First-principles data

| compound | system | theory | remark | segregation energy from the ninth atomic layer to the top atomic layer (a threefold site next to one anion) (negative if favourable) [eV] | segregation energy from the ninth to the third atomic layer (negative if favorable) [eV] | ΔE(9→5) for segregation between atomic layers (negative if favourable) [eV] | layer-9-to-layer-7 segregation energy, counting atomic layers (negative means favourable) [eV] |
|---|---|---|---|---|---|---|---|
| H-covered GaP(001)-2×2 | neutral Bi atom on P's site, each dimer carrying one hydrogen atom, supercell area 1.18 nm² | rev-vdW-DF2//r2SCAN+rVV10 | r2SCAN+rVV10 missed its lab check | -1.56 | -0.68 | -0.06 | -0.13 |